Computed values

RPBE run on Pt2Al3 (P-3m1), Pt-site vacancy (VPt) (remark: the same calculation in r2SCAN missed its lab check on diffusion in compounds; a lower path may exist) finished: Em along c = 2.74 eV, activation enthalpy for diffusion parallel to c, ΔHf + ΔHm, at stoichiometry and 300 °C = 4.14 eV
one-shot HSE06 on r2SCAN+rVV10 orbitals and geometries run on free-standing cubic (P-43m) HfO2(111) slab with 5 cation layers, at +3% biaxial strain, bare, held to its symmetry (remark: not checked against measurements; keeps its phase only while its symmetry is held; the k-mesh can miss a band edge) finished: electron affinity from the bulk CBM at the positive polar surface = 2.14 eV, bulk-referenced electron affinity (negative polarization face) = 2.10 eV
r2SCAN+rVV10 run on amorphous Si3N4 surface with 4.3 NH2 nm⁻² and 4.3 NH nm⁻², reaction N-H* + PH2(tBu) → N-PH(tBu)* + H2 (PH2(tBu) = (tert-butyl)phosphine), 1.16 nm² cell (remark: not checked against measurements; its edge-sharing tetrahedra may be unusually reactive; one patch of a glass that a learned potential made; the slab has a lower form) finished: reaction energy to the adsorbed products, relative to the separated reactants = -0.12 eV, overall reaction energy, separated reactants to separated products = -0.03 eV, gaseous product desorption energy = 0.08 eV
ωB97M-V//ωB97X-D3(BJ) run on SnH2(NH2)⁻(g) → SnH2(g) + NH2⁻(g) (remark: not checked against measurements) finished: energy of dissociation at 0 K = 3.18 eV
RPBE ΔSCF on r2SCAN+rVV10 geometries run on O-precovered Ru(0001) (0.25 ML, hcp sites, 2×2), F atom (bonded to 2 Ru of the surface) of reacted CF2 (split into CF (on Ru) and F (on Ru)), coverage 0.99 per nm² (remark: not checked against measurements; other products may be lower) finished: F 1s core-electron binding energy shift (ΔCEBE) relative to F bound to C in an isolated CF2 molecule once the adsorbate-free substrate's work function is added = -7.47 eV
HSE06 run on α-quartz SiO2 (P3221), As on Si's site next to F on O's site, charge -1, spin 1/2, about C1 symmetry, nucleus: F with 1 Si at 1.58 Å, part of the defect, 2.83 Å from the atom with the most spin (remark: this charge is never the stable one) finished: spin density integrated over the atom's Voronoi cell = 0.032 electrons, Ns↑ − Ns↓ in the atom's PAW sphere = 0.002 electrons, p-projected spin magnetization within the atom's PAW sphere = 0.005 electrons
r2SCAN+rVV10 run on clean W(110) surface, reaction HfCp(NMe2)3 → C11H22HfN3* + H* (by C-H scission; HfCp(NMe2)3 = (cyclopentadienyl)tris(dimethylamido)hafnium) at a full inhibitor layer of bis(dimethylamino)dimethylsilane (bound by SiMe2(NMe2)2 → SiC4H12N* + C2H6N*; 1.3 per nm²), 1.48 nm² cell (remark: the inhibitors move aside, over an unknown barrier) finished: Bader net atomic charge of the reacting C at the saddle point = -0.35 e, Bader net atomic charge of the reacting H at the saddle point = -0.12 e
rev-vdW-DF2//r2SCAN+rVV10 run on (100) surface of HfF4 with one extra HfF4 unit, reaction Hf(acac)* + F* + Sn(acac)2(g) → Hf(acac)2* + SnF(acac)(g) at the added Hf atom (originally bonded to 6 F), 1.52 nm² cell (remark: not checked against measurements) finished: energy of reaction for ligand uptake = -0.65 eV
r2SCAN+rVV10 run on polar Pca2_1 Hf0.5Zr0.5O2(001) slab between two TiN(110) electrodes held at the same potential, 8 cation planes thick, ordered alloy, rock-salt TiN strained to fit the film, abrupt single-domain model, polarization counted from cubic fluorite, at the interface that the polarization points away from (remark: not checked against measurements; the film reconstructed here) finished: interfacial Hf–Ti contact density (Hf in the film, Ti in the electrode) = 10.1 per nm², smallest interatomic separation between film-side Hf and electrode-side Ti = 2.86 Å, mean separation of film Hf and electrode Ti atoms in contact across the interface = 3.38 Å
ωB97M(2)//PBE0-D3(BJ) run on the gas-phase reaction Al(C2H5)2(acac) → AlH(C2H5)(acac) + C2H4, acac: acetylacetonate (remark: not checked against measurements) finished: 298 K enthalpy of reaction = 122.2 kJ mol⁻¹
ωB97M-V//PBE0-D3(BJ) run on gas-phase reaction SiMe4 → SiMe3 + Me finished: bond dissociation enthalpy, ΔH_298 = 395.7 kJ mol⁻¹, ΔG (298 K, 1 bar) = 344 kJ mol⁻¹, ΔG (500 K, 1 bar) = 308 kJ mol⁻¹, ΔG (700 K, 1 bar) = 273 kJ mol⁻¹
PBEsol + dilute-defect thermodynamics run on Pt2Si (I4/mmm), 0.2 at.% excess Si (remark: the same calculation in r2SCAN missed its lab check on diffusion in compounds; a lower path may exist) finished: effective activation energy of Si vacancy diffusion along the c axis at 300 °C (formation + migration) = 7.04 eV, apparent c-axis diffusion activation energy at 300 °C, Pt antisite–vacancy complex mechanism, formation plus migration = 11.54 eV, apparent c-axis diffusion activation energy at 300 °C, Si antisite–vacancy complex mechanism, formation plus migration = 1.18 eV, effective Ea of diffusion by the divacancy mechanism at 300 °C, c direction, sum of formation and migration energies = 4.76 eV, Ea,eff for Si_i-mediated diffusion along [001] at 300 °C (formation + migration) = 2.46 eV
B3LYP-D4/C-PCM with no outer waters run on aqueous [Ru(NH3)5(OH)]²⁺, octahedral, doublet finished: largest harmonic wavenumber = 3752 1/cm
r2SCAN ΔSCF run on amorphous InGaZnO4 of low density (4.75 g/cm³), O atom (neighbours Ga at 1.94 Å (which has 4 O), Zn at 2.07 Å (4 O), In at 2.08 Å (4 O), Zn at 2.18 Å (4 O)), defect-free, quenched sample 8 (remark: not checked against measurements; a learned potential made the glass) finished: O 1s core-level shift (CLS) from the mean O binding energy in the pristine film = 0.48 eV
r2SCAN+rVV10 run on 4-atom Cu cluster on the bare TiC(100) surface, lowest heaped or upright form finished: min. d(Cu–Cu), intracluster = 2.33 Å, shortest distance to a surface C atom = 1.87 Å, Bader charge transfer from the cluster to the support (positive when the cluster loses electrons) = 0.27 e, μ_spin(cluster), Hirshfeld = 0.0 μB, E_adh (vs. isolated cluster at its as-adsorbed geometry, positive if bound) = 6.79 eV
r2SCAN run on InP (F-43m) with Ge on 3.7% of the P sites (7.3×10²⁰ cm⁻³), periodic array of neutral dopants, at the undoped r2SCAN+rVV10 lattice, no spin-orbit coupling (remark: not checked against measurements) finished: rigid-band Fermi energy measured downward from the valence band edge of the dopant-free host at matched hole density = 0.196 eV, DOS(EF) of the pristine host under equivalent rigid-band hole doping = 5.7e+21 per eV per cm³
r2SCAN ΔSCF run on orthorhombic Hf0.5Zr0.5O2 film between (001)-oriented tungsten electrodes, with 6.0 extra oxygen atoms per square nanometer, W atom (bonded to 2 O at 1.96 to 2.54 Å and 8 W at 2.68 to 3.30 Å; in the electrode's outer plane that the polarization points towards) in a stack (remark: atoms' shifts narrowly missed their lab check; one small model of the interface; the stack has a lower, rebuilt form) finished: binding energy of the tungsten 4f7/2 core level from the Fermi energy, calibrated using one experimental line = 31.27 eV, ΔEB(W 4f) relative to the mean line inside the electrode = 0.29 eV
PBEsol run on Hf2Ga (I4/mcm), r2SCAN structure finished: ballistic conductance per unit area across the (001) plane = 0.753 ×10¹⁵ S/m², ballistic conductance per unit area across the (100) plane = 0.529 ×10¹⁵ S/m², ballistic conductance per unit area across the (110) plane = 0.523 ×10¹⁵ S/m², ballistic conductance per unit area across the (101) plane = 0.722 ×10¹⁵ S/m², ballistic conductance per unit area across the (111) plane = 0.685 ×10¹⁵ S/m²
scalar-relativistic CCSD(T) run on isolated neutral Ne–Os atom pair, lowest electronic state found, relative to the separate atoms (remark: not checked against measurements; lacks spin-orbit coupling, which matters here) finished: interatomic potential energy U(r) at r = 0.9 Å = 128.2 eV, interatomic potential energy U(r) at r = 1 Å = 81.49 eV, interatomic potential energy U(r) at r = 1.1 Å = 51.79 eV, interatomic potential energy U(r) at r = 1.2 Å = 32.94 eV, interatomic potential energy U(r) at r = 1.3 Å = 21.13 eV, interatomic potential energy U(r) at r = 1.4 Å = 13.85 eV
HSE06 run on FeSi-type RuSi (P213), Si-site Sn (SnSi) (remark: a further charge may be stable; this method missed its lab check) finished: q_max (stable charge states) = 0.00 e
HSE06 run on polar orthorhombic (Pca21) ZrO2 with Sr on 6.25% of the cation sites and compensating vacancies on 3.12% of the O sites, with the dopants filling adjacent cation planes in turn, normal to the polar phase's b axis, stress-free, Zr30Sr2O62 cell (remark: not checked against measurements) finished: calculated band gap (counting any defect levels) = 5.05 eV
binary-encounter-Bethe (BEB) theory on Hartree-Fock orbitals with an ωB97M-V threshold run on gaseous TiCl4(OH2), name: aquatetrachlorotitanium (remark: not checked against measurements; Hartree-Fock's electronic state may differ from DFT's) finished: total EI cross section (100 eV) = 16.7 Å², total EI cross section (200 eV) = 13.3 Å², total EI cross section (500 eV) = 7.80 Å², total EI cross section (1000 eV) = 4.73 Å²
RPBE run on Cu (Fm-3m), under a constant hydrostatic pressure of 4 GPa, in shear on (111) along [11-2], other stresses relaxed, stress and strain counted from the hydrostatic state finished: τ_true(γ = 15.8%) = 2.10 GPa, τ_true(γ = 17.5%) = 2.01 GPa
PBEsol on HSE06 geometries run on cubic In2O3, interstitial H atom complexed with In-site Zn (H_i–Zn_In), charge +1, spin 1/2, on the In site with 6 O at a mean 2.19 Å, about C1 symmetry finished: total spin population on the H atoms = 0.00 electrons, total spin population on the In atoms = -0.02 electrons, total spin population on the O atoms = 1.00 electrons, total spin population on the Zn atoms = 0.02 electrons